First-principles data

According to HSE06, CuBi2S2Cl3 (space group C2/m, #12) has a calculated minimum direct energy gap of 1.60 eV.
At the r2SCAN+U level, distrontium cerate (Sr2CeO4) (space group Pbam, #55) shows a calculated minimum direct energy gap of 2.80 eV.
According to PBE, Mn3Na2F8 (space group R-3m, #166) has a net magnetization of 0.00 μB/atom.
According to r²SCAN, WMnLiCl6 (space group P312, #149) has a r2SCAN saturation magnetization μ_0M_s of 0.12 T.
According to r²SCAN, dzharkenite (iron diselenide) has a ρ_calc of 7.39 g/cm³ and a cohesive energy of 3.51 eV atom⁻¹. In the lab, it shows a density of 7.34 g/cm³ (dzharkenite, pyrite type, from X-ray cell).
According to HSE06, cadmium telluride (CdTe) (space group P6422, #181) has a calculated minimum direct energy gap of 0.97 eV. In experiments on CdTe (zinc blende, F-43m), the band gap is 1.5 eV.
At the PBE level, GaCoNd (space group Pnma, #62) (remark: 4f moments left out) shows a net magnetization of 0.00 μB/atom.
According to HSE06, PtBa2O2 (space group R-3m, #166) has a calculated minimum direct energy gap of 2.77 eV, a ρ_calc of 6.94 g/cm³ and a ΔE vs. competing phases of 45 meV/atom.
According to r²SCAN, Cu2BeSiSe4 (space group Pc) has a formation energy per atom of -0.51 eV atom⁻¹.
At the r2SCAN+rVV10 level, V3LiO4 (space group I4/mmm, #139) shows a formation energy per atom of -2.47 eV atom⁻¹.
At the r2SCAN linear response, Monte Carlo level, T-La2CuO4 (space group I4/mmm) shows an AFM transition temperature T_N from linear-response Jij of 256 K. When it is measured, the Néel temperature is 325 K (K2NiF4 type).
At the r²SCAN level, WHfO4 (space group P21/c, #14) shows a ρ_calc of 9.80 g/cm³, a ΔE vs. competing phases of 171 meV/atom, a cohesive energy of 7.06 eV atom⁻¹ and an electronic DOS g(EF) of 0.05 per eV per atom.
According to r²SCAN, BiYbO4 (space group Fddd, #70) has an average volume per atom of 12.4 Å^3/atom.
According to r2SCAN+U, Cs2LiCeI6 (space group Fm-3m) has a calculated minimum direct energy gap of 2.08 eV.
According to r²SCAN, Cs2AsF5 (space group Cmcm, #63) has an average volume per atom of 20.4 Å^3/atom.
At the r²SCAN level, lithium sodium carbonate (NaLiCO3) (space group P-6, #174) shows a formation energy per atom of -1.95 eV atom⁻¹.